Simulation summary

compound; space group; system; method; result
trigonal LaYO3; No. 164; +2% axial strain along [0001] at fixed cross-section; PBEsol; "E_strain 2.460 meV atom⁻¹; uniaxial stress σ (positive in tension) 3.005 GPa"
monoclinic PNO; No. 9; -1.5% biaxial strain parallel to (001); PET-OMAD-S (machine-learned potential); "lattice thermal conductivity at 300 K, averaged over x, y and z 41.16 W m-1 K-1; mean phonon thermal conductivity κ_ph at 300 K, excluding phonon-isotope scattering 41.20 W m-1 K-1"